PBEsol gives nitrogen-site oxygen (O_N) (next to 6 W) in Ta2W2CN3 (P3m1) (substituted fraction x = 1/12) a substitution energy E_sub of 0.47 eV.
PBE gives germanium-site gallium (Ga_Ge) (site 2 of 4) in Si2GeN4 (P1) (substituted fraction x = 1/4) a substitution energy E_sub of 1.25 eV.
LDA gives Br substituting for Te in Cd3Se2Te (P-3m1) (1 in 4) (remark: doubtful: it includes the strain energy of another functional's geometry) a substitution energy E_sub of -1.63 eV.
PBE+D3(BJ) predicts that germanium-site gallium (Ga_Ge) in GeSSe (C2) (substituted fraction x = 1/12) (remark: doubtful: it includes the strain energy of another functional's geometry) has a substitution energy E_sub of 0.15 eV.
PBE gives Bi substituting for Si (site 3 of 5) in SiC (P3m1) (1 in 20) a substitution energy E_sub of 6.21 eV.
PBEsol predicts that tin-site gallium (Ga_Sn) (site 1 of 3) in ordered Sn0.75Ge0.25O2 (Pmmm) (substituted fraction x = 1/6) has a substitution energy E_sub of 1.50 eV.
PET-OMat-S (machine-learned potential) predicts that silicon-site tin (Sn_Si) in ThCr2Si2-type YIr2Si2 (substituted fraction x = 1/10) has a substitution energy E_sub of 1.99 eV.
PBEsol predicts that O substituting for N (next to 3 Nb and 3 Zr) in HfZr2NbN4 (P-6m2) (1 in 16) has a substitution energy E_sub of -1.18 eV.
SevenNet-l3i5 (machine-learned potential) gives nitrogen-site oxygen (O_N) in rock-salt zirconium nitride (substituted fraction x = 1/27) a substitution energy E_sub of -1.44 eV.
LDA predicts that tin-site gallium (Ga_Sn) in ZrSnS4 (P3m1) (substituted fraction x = 1/4) (remark: doubtful: it includes the strain energy of another functional's geometry) has a substitution energy E_sub of 0.77 eV.
r2SCAN+D3(BJ)-ATM+SOC predicts that sulfur-site phosphorus (P_S) (next to 3 Sb) in SbNbS4 (P-6m2) (substituted fraction x = 1/16) (remark: doubtful: it includes the strain energy of another functional's geometry) has a substitution energy E_sub of 0.83 eV.
SevenNet-l3i5+D3(BJ) (machine-learned potential) predicts that sulfur-site arsenic (As_S) in ordered HfS0.5Se1.5 (P3m1) (substituted fraction x = 1/4) has a substitution energy E_sub of 2.41 eV.
LDA gives Pb substituting for In (site 1 of 5) in In5AlN6 (P3m1) (1 in 15) (remark: doubtful: it includes the strain energy of another functional's geometry) a substitution energy E_sub of 2.01 eV.
LDA predicts that silver-site palladium (Pd_Ag) in LiAg2Ga (Fm-3m) (substituted fraction x = 1/16) (remark: doubtful: it includes the strain energy of another functional's geometry) has a substitution energy E_sub of -0.76 eV.
r2SCAN predicts that silicon-site phosphorus (P_Si) in Ge2Si (P2_1/m) (substituted fraction x = 1/8) (remark: doubtful: it includes the strain energy of another functional's geometry) has a substitution energy E_sub of 0.37 eV.
PBE predicts that germanium-site aluminum (Al_Ge) (site 2 of 9) in ordered Si0.75Ge2.25N4 (P1) (substituted fraction x = 1/9) has a substitution energy E_sub of -0.98 eV.
rev-vdW-DF2 gives tellurium-site antimony (Sb_Te) in 2H-molybdenum ditelluride (substituted fraction x = 1/16) a substitution energy E_sub of 1.10 eV.
SCAN predicts that phosphorus-site silicon (Si_P) in NaSnP (Cmc2_1) (1 in every 8, with +1% equibiaxial strain parallel to (10-10) in the ordered crystal's frame) (remark: doubtful: it includes the strain energy of another functional's geometry) has a substitution energy E_sub of 1.75 eV.
PBE+D3 gives indium-site lead (Pb_In) (site 1 of 3) in In3GaSe3S (P3m1) (1 in every 12, with +3% equibiaxial strain parallel to (0001) in the ordered crystal's frame) (remark: doubtful: it includes the strain energy of another functional's geometry) a substitution energy E_sub of 1.17 eV.
PBEsol predicts that gadolinium-site lanthanum (La_Gd) in GdBi2O4I (P4/mmm) (substituted fraction x = 1/4) has a substitution energy E_sub of 0.10 eV.
PBE gives antimony-site germanium (Ge_Sb) in AuSb2 (gold diantimonide) (Pa-3) (substituted fraction x = 1/16) a substitution energy E_sub of 0.26 eV.
PBE predicts that Mn substituting for Ti in Nb2TiMoN4 (P-3m1) (1 in 4) (remark: doubtful) has a substitution energy E_sub of 2.03 eV.
PET-OMat-S (machine-learned potential) gives Bi substituting for Zr in HfZrN2 (P-3m1) (1 in 8) a substitution energy E_sub of 6.46 eV.
PBEsol predicts that P substituting for S (next to 2 Hg and 2 Mn) in MnHg2S3 (I-4m2) (1 in 12) has a substitution energy E_sub of 1.25 eV.